Computed values

r2SCAN+rVV10 run on a single Rh adatom on fluorinated α-Al2O3(0001), with 15.3 bridging F per nm², unreacted with the surface (remark: this method missed its lab check) finished: Eb = E_slab + E_atom − E_slab+atom = 0.19 eV
r2SCAN+rVV10 run on single Ti adatom on 1L-MoS₂, before reaction with the surface (remark: this method missed its lab check) finished: Eb = E_slab + E_atom − E_slab+atom = 2.42 eV
DFT-PBEsol run on single Au adatom on clean Si(100)-p(2×2) with buckled dimers, before reaction with the surface (remark: the same calculation in r2SCAN+rVV10 missed its lab check; may include a change of the surface itself) finished: Eb = E_slab + E_atom − E_slab+atom = 3.59 eV
r2SCAN+rVV10 run on a single Mo adatom on bare InP(110), including any reaction with the surface (remark: this method missed its lab check; it reacts with the surface, and a lower structure may well be missing) finished: Eb = E_slab + E_atom − E_slab+atom = 3.45 eV